At the DFT-r2SCAN level, (N2)_i in amorphous In–Ga–Zn–O (In:Ga:Zn = 1:1:2) (remark: a learned potential made the glass; not checked against measurements; a lower hop is often missed; one hop doesn't show how mobile it is) shows a site-to-site standard deviation of the lowest activation energy for a single N2 hop (sites beside voids, charge 0) of 0.58 eV.
At the DD-PBE0 level, (O2)_i in amorphous In–Ga–Zn–O (In:Ga:Zn = 2:1:2) (remark: a learned potential made the glass; not checked against measurements; it may sooner change its charge at most sites; a lower hop is often missed; one hop doesn't show how mobile it is; the sites that gave a value needn't be typical) shows a site-to-site standard deviation of the lowest activation energy for a single O2 hop (sites beside voids, charge 0) of 0.67 eV.